Calculated properties

Compound; Space group; System; Functional; Remark; Result
Pb2ScTaO6; Pmm2; -; DFT (PBEsol); -; computed lowest direct band-gap energy E_dir 2.687 eV
MnTaSe5; P21/m; AFM stacking of FM (010) layers; BEEF-vdW; -; magnetization M 0.0 μB/atom
MgPt5Al2; I4/mmm; -; DFT (r2SCAN); -; mean atomic volume 15 Å³/atom
PtNi4; I4/m; -; PBEsol+DMFT; -; "largest screened d-shell local moment in the paramagnetic phase 0.314 μB; largest unscreened (instantaneous) d-shell local moment 1.049 μB; QP mass enhancement 2.011"
V2Ru; P-3m1; -; MACE-MPA-0 (machine-learned potential); -; softest optical mode frequency at q = 0 (negative if unstable) 173.5 cm^-1
SrHOCl; P63mc; -; hybrid DFT (HSE06); -; ΔHf -2.2 eV per atom
Ag3TeSe4; Imma; -; DFT (r2SCAN); -; mean atomic volume 22 Å³/atom
Ti2WGe3; Amm2; -; TASK; -; N(E) within ~0.2 eV of EF 0.420 states/eV per atom
Sn2Pb2Se3Te; P4mm; -; DFT (PBEsol); -; ΔHf -0.4 eV per atom
PbFBr; Cmcm; initial symmetry P21/m; WC; doubtful: it includes the strain energy of another functional's geometry; structural energy difference relative to the Cmcm form -0.03 meV atom⁻¹
Ru5Nb3Ti2; P4/mmm; -; DFT (PBEsol); -; N(E) within ~0.2 eV of EF 0.913 states/eV per atom
NaBa4Ta3O12; Im-3m; +4.5% shear strain between [110] and [001]; r2SCAN+rVV10; doubtful: the result may have an error that comes from the set-up or the analysis; CBM effective mass 0.80 mₑ
InBi3S2Te4; R3m; -; PET-OMat-S+D3(BJ) (machine-learned potential); -; "second-order elastic constant C44 18.04 GPa; VRH Poisson's ratio 0.310"
MnP-type PdGe; Pnma; -; PET-OMAD-S (machine-learned potential); -; ΔHf -0.5 eV per atom
PtTaS3Se; P3m1; -; rVV10; without LO-TO splitting; top zone-centre optical mode 332 cm^-1
Ru2PuSi2; Fmmm; +2.4% biaxial strain parallel to (001); optB86b-vdW; not the ground state; magnetization M 0.0 μB/atom
CuPt7; Fm-3m; under 5 GPa pressure; DFT (r2SCAN); -; N(E) within ~0.2 eV of EF 1.134 states/eV per atom
InSc2B2N5; R3m; under 1.5 GPa pressure; PET-MAD-S 1.6 (machine-learned potential); -; mean atomic volume 11 Å³/atom
WSr3O6; Fm-3m; under 3 GPa pressure; mBJ; -; CBM effective mass 1.03 mₑ
W2C; P-31m; under uniaxial strain of -0.8% in the [0001] direction; DFT (r2SCAN); -; "N(E) within ~0.2 eV of EF 0.548 states/eV per atom; E_strained − E_unstrained 0.929 meV atom⁻¹; axial stress under uniaxial loading (tensile positive) -2.729 GPa"
tetragonal Mo2B; I4/mcm; -; hybrid DFT (HSE06); -; N(E) within ~0.2 eV of EF 0.466 states/eV per atom
Ti6PtIn; Pm-3; at 6 GPa; hybrid DFT (HSE06); -; mean atomic volume 16 Å³/atom
Ru8Pd; I4/mmm; -; MACE-MPA-0 (machine-learned potential); -; softest optical mode frequency at q = 0 (negative if unstable) 113.4 cm^-1
FeUSe3; Cmcm; -; DFT (LDA); -; "N(E) within ~0.2 eV of EF 1.664 states/eV per atom; spin polarization ratio near the Fermi energy 91.29 %; largest local spin magnetic moment μ_spin 1.752 μB"
MoCo2Ni; P4/mmm; -; DFT (LDA); -; avg. Fermi velocity vF 2.226 10⁵ m/s
InSbP2O8; C2/m; -; HSE06+BSE; -; median optical transition energy E_med 7.341 eV
CoFeZr2; P4/mmm; -; EAM (force field); -; B0 139 GPa
Ga5In3Sb5As3; Pmm2; +1% biaxial strain parallel to (100); DFT (r2SCAN); -; "E_strained − E_unstrained 1.896 meV atom⁻¹; average in-plane stress (σxx + σyy)/2 (tensile > 0) 1.113 GPa"
NiLa2Si3; P-62m; -; PET-OMat-S (machine-learned potential); -; ΔHf -0.6 eV per atom
LiNdSe2; R-3m; -; DFT (PBEsol); -; largest local spin magnetic moment μ_spin 3.096 μB
FeMnF6; R-3; at the lattice parameters of MnNiF6; hybrid DFT (HSE06); -; magnetization M 0.9 μB/atom
Ti4K2O9; C2/m; under 4 GPa pressure; DFT (PBEsol); doubtful; CBM effective mass 2.43 mₑ